DFT results

bare W(110) slab, surface W atom (bonded to 10 W, and to I of the adsorbate; level with the adsorbate-free surface's top heavy atom; one of 2 alike) beside reacted HI (split into I (on W) and H (on W)), adsorption density 0.88 nm⁻² by r2SCAN+rVV10 (remark: other products may be lower) → shortest bond length W-W 2.70 Å, longest bond length W-W 3.22 Å, bond length W-I (to the adsorbate) 2.83 Å